| formula | space group | theory | heat of formation [eV atom⁻¹] |
|---|---|---|---|
| monoclinic HfTa3Ni3Al5 | Cm | DFT-r2SCAN | -0.53 |
| BaCuAlSi2S7 | P31 | DFT-r2SCAN | -1.14 |